{"compound": "Si–O bond cleavage in Si(OH)₃-OGe(OH)₃ (a cluster model of SiGe oxide) by aqueous H₂PO₄⁻", "system": "explicit solvation by 3 further H2O, 1 mol dm⁻³ etchant, by an associative mechanism", "method": "LC-ωPBE-D3(BJ)/SMD//B3LYP-D4", "remark": "this method missed its lab check; the change with temperature is unreliable", "log10 of the Eyring rate constant per bond (s⁻¹) at 80 °C and 1 M etchant": 3.5, "log10 of the Eyring rate constant per bond (s⁻¹) at 160 °C and 1 M etchant": 3.0}
{"compound": "reaction of AlF₂(H₂O)–OAl(OH)₂(H₂O) (model compound for Al₂O₃) with HF and the H₃O⁺ ion that cleaves the Al–O linkage in water", "system": "1 M pre-complexed etchant, +3 explicit H2O, new metal-ligand bond forms first", "method": "PBE0-D3(BJ)/SMD//B3LYP-D4", "remark": "this method missed its lab check; the change with temperature is unreliable; the metal has fewer neighbors than in many solids, so may react far more easily than its film; the metal may hold too few waters; ωB97M-V's barriers on metals are below measured ones; forms with a further bridge, which can be much lower, were left out", "log10 k (Eyring, per bond, k in s⁻¹, 80 °C, 1 M preassociated etchant)": 8.2}
{"compound": "the aqueous cleavage of the Ga-O bond of Ga(OH)2(H2O)-OGa(OH)2(H2O) (a cluster model of Ga2O3) by H3PO4", "system": "3 further explicit waters, etchant at 1 mol/L, a path on which the metal first binds the new group", "method": "ωB97M-V/C-PCM//B3LYP-D4", "remark": "this method missed its lab check; the change with temperature is unreliable; the metal has fewer neighbors than in many solids, so may react far more easily than its film; the metal may hold too few waters; ωB97M-V's barriers on metals are below measured ones; forms with a further bridge, which can be much lower, were left out", "log10 of the Eyring rate constant per bond (s⁻¹) at 80 °C and 1 M etchant": 7.6, "log10 of the Eyring rate constant per bond (s⁻¹) at 160 °C and 1 M etchant": 8.6}
{"compound": "Si-H bond of Si(SiH₃)₂(OH)-H, a cluster model of Si, cleaved in water by F⁻ with NH₄⁺", "system": "microsolvated by 3 additional H2O, c(preassociated etchant) = 1 mol/L, associative path", "method": "DLPNO-CCSD(T)/CBS//B3LYP-D4 plus ωB97M-V/SMD solvation", "remark": "this method missed its lab check; the change with temperature is unreliable", "log10 k (Eyring, per bond, k in s⁻¹, 80 °C, 1 M preassociated etchant)": -0.4}
{"compound": "cleavage of the Si–H bond in the silicon cluster model SiH(SiH₃)F–H by HF in aqueous solution", "system": "explicit solvation by 3 further H2O, 1 mol dm⁻³ etchant, by an associative mechanism", "method": "r²SCAN-D4/SMD//B3LYP-D4", "remark": "this method missed its lab check; the change with temperature is unreliable", "log10 of the Eyring rate constant per bond (s⁻¹) at 80 °C and 1 M etchant": 5.7}
{"compound": "reaction GeH₃-H + HF₂⁻ in water with NH₄⁺, breaking the Ge-H bond", "system": "1 M pre-complexed etchant, +3 explicit H2O, direct reaction, no adduct formed", "method": "LC-ωPBE-D3(BJ)/SMD//B3LYP-D4", "remark": "this method missed its lab check; the change with temperature is unreliable; ωB97M-V's barriers for Ge and SiGe are far above those from measured etch rates", "log10 k (Eyring, per bond, k in s⁻¹, 80 °C, 1 M preassociated etchant)": -7.6}
{"compound": "reaction in water in which the HO₂⁻ anion oxidizes the Si–H bond of SiH(OH)₂-H", "system": "3 extra explicit H2O, [etchant] = 1 M, multistep oxidation pathway", "method": "r²SCAN-D4/SMD//B3LYP-D4", "remark": "this method missed its lab check; the change with temperature is unreliable", "log10 of the Eyring rate constant per bond (s⁻¹) at 80 °C and 1 M etchant": 7.7}
{"compound": "Ti–O bond cleavage in TiF₃-OTi(OH)₃ (a cluster model of TiO₂) by H₃PO₄ in aqueous solution", "system": "3 additional explicit waters, etchant concentration 1 mol/L, via initial coordination of the entering group to the metal", "method": "r²SCAN-D4/SMD//B3LYP-D4", "remark": "this method missed its lab check; the metal has fewer neighbors than in many solids, so may react far more easily than its film; the metal may hold too few waters; ωB97M-V's barriers on metals are below measured ones; forms with a further bridge, which can be much lower, were left out", "log10 of the Eyring rate constant per bond (s⁻¹) at 25 °C and 1 M etchant": 4.8}
{"compound": "SiH₂(OH)–SbH₂ cluster model of Sb-doped silicon with its Si–Sb bond cleaved by NH₂O⁻ in aqueous solution", "system": "explicit solvation by 3 further H2O, 1 mol dm⁻³ etchant, by an associative mechanism", "method": "LC-ωPBE-D3(BJ)/SMD//B3LYP-D4", "remark": "this method missed its lab check; the change with temperature is unreliable", "log10 of the Eyring rate constant per bond (s⁻¹) at 80 °C and 1 M etchant": 7.1}
{"compound": "aqueous cleavage of the Ge-Si bond of GeH2-Si on an edge of a ten-atom cage cut from silicon and capped with H, as on a (100) face, with Si elsewhere (a cluster model of SiGe) by F⁻", "system": "1 M etchant, +3 explicit H2O, direct reaction, no adduct formed", "method": "ωB97M-V/C-PCM//B3LYP-D4", "remark": "this method missed its lab check; the change with temperature is unreliable; ωB97M-V's barriers for Ge and SiGe are far above those from measured etch rates", "log10 of the Eyring rate constant per bond (s⁻¹) at 80 °C and 1 M etchant": -11.9}
{"compound": "aqueous-phase Si-O bond-breaking reaction between the HF₂⁻ anion and Si(OH)₃-OH", "system": "explicit solvation by 4 further H2O, 1 mol dm⁻³ etchant, by an associative mechanism", "method": "r²SCAN-D4/SMD//B3LYP-D4", "remark": "this method missed its lab check; the change with temperature is unreliable", "log10 of the Eyring rate constant per bond (s⁻¹) at 80 °C and 1 M etchant": 5.2}
{"compound": "aqueous Sn(OH)-OSnOH + HF₂⁻ reaction (Sn–O cleavage, SnO cluster model)", "system": "3 additional explicit waters, etchant concentration 1 mol/L, via initial coordination of the entering group to the metal", "method": "PBE0-D3(BJ)/SMD//B3LYP-D4", "remark": "this method missed its lab check; the change with temperature is unreliable; rough, as its top isn't a saddle; the metal has fewer neighbors than in many solids, so may react far more easily than its film; the metal may hold too few waters; ωB97M-V's barriers on metals are below measured ones; forms with a further bridge, which can be much lower, were left out", "log10 of the Eyring rate constant per bond (s⁻¹) at 80 °C and 1 M etchant": 9.6}